Computed values

- monoclinic hafnium dioxide (P21/c), hydrogen interstitial (H_i), charge state 0, total spin 1/2, approximate point group C1: DFT-HSE06 (remark: this charge is never the stable one) combined contribution of all hydrogen atoms to the net spin magnetisation 0.61 electrons, combined contribution of all hafnium atoms to the net spin magnetisation 0.06 electrons, combined contribution of all oxygen atoms to the net spin magnetisation 0.34 electrons
- sinoite (disilicon dinitride oxide), phosphorus-hydrogen pair (P_Si–H_i), charge state +1, total spin 1/2, approximate point group C1: r²SCAN on HSE06 geometries (remark: this charge is never the stable one) combined contribution of all hydrogen atoms to the net spin magnetisation 0.84 electrons, combined contribution of all nitrogen atoms to the net spin magnetisation 0.11 electrons, combined contribution of all oxygen atoms to the net spin magnetisation 0.06 electrons, combined contribution of all phosphorus atoms to the net spin magnetisation 0.00 electrons, combined contribution of all silicon atoms to the net spin magnetisation 0.00 electrons